Simulation summary

[GGA-PBEsol] ZnMgTl2H6 (Fm-3m), +0.8% biaxial strain parallel to (110): E_strained − E_unstrained = 0.406 meV per atom, half-trace of the in-plane stress tensor (compression negative) = 0.845 GPa
[GGA-PBE] ZrMg4N4 (P-43m), +0.5% biaxial strain parallel to (001): electron effective mass = 0.39 m_0
[MACE-MPA-0 (machine-learned potential)] Heusler AlRu2Ta: K_0 = 295 GPa
[GGA-PBE] PtSi (Pm-3m): mass density = 12.70 g cm⁻³, nearest-neighbor distance averaged over all atoms = 2.666 Å, cell parameter a = 3.078 Å, shortest interatomic distance involving Pt = 2.666 Å; vs measured: PtSi (MnP type, Pnma): density 12.4 g/cm³
[TPSS] ZnMgO2 (Cm), 56% unlike-species pairs, Cm ordering (remark: doubtful: it includes the strain energy of another functional's geometry): ΔE_f = -2.07 eV atom⁻¹
[PW91] AlZnScO4 (R3m), -1% biaxial strain parallel to (0001): volume = 11.0 Å3/atom
[GGA-PBEsol] LaSO (Cmce), uniaxial strain ε = +1.5% along [100]: largest La–ligand distance in the first coordination shell = 2.402 Å, average transverse strain = -0.373 %
[DFT-LDA] GeSi3 (R3m), ε_biax = +2% in the (0001) plane, all other strains zero: E_strained − E_unstrained = 11.21 meV per atom, half-trace of the in-plane stress tensor (compression negative) = 4.285 GPa
[GGA-PBEsol] CsGeI3 (R3m), +0.5% biaxial strain in the (11-20) plane (remark: without LO-TO splitting): highest Γ-point phonon frequency = 132 cm^-1
[DFT-LDA] CdAs2 (I4122), +1% biaxial strain in the (001) plane: calculated band gap = 0.21 eV; vs measured: unstrained CdAs2 (I4122): band gap 1.0 eV (approximate value, crystalline)
[GGA-PBE] Mn3CdLi2O8 (R-3m), -3% biaxial strain parallel to (11-20): magnetic moment per atom = 0.64 μ_B/atom
[GGA-PBEsol] BiCuSe2 (R3m): N(E) within ~0.2 eV of E_F = 0.362 states/eV per atom, mean magnitude of the group velocity on the Fermi surface = 3.371 10⁵ m/s
[GFN1-xTB (tight binding)] GaInN2 (P-4m2), -3% biaxial strain parallel to (001): lowest zone-centre optic mode frequency (negative when imaginary) = 101.7 cm^-1
[DFT-LDA] WZnO4, two-dimensional crystal, isotropic in-plane strain of +1%: VBM depth below vacuum = 7.94 eV
[GGA-PBEsol] TiSnPb2O6 (P4/mmm): volume = 12.8 Å3/atom
[r²SCAN] BiAlO3 (R3m), -1.5% biaxial strain in the (0001) plane (remark: doubtful): largest O–ligand distance in the first coordination shell = 1.954 Å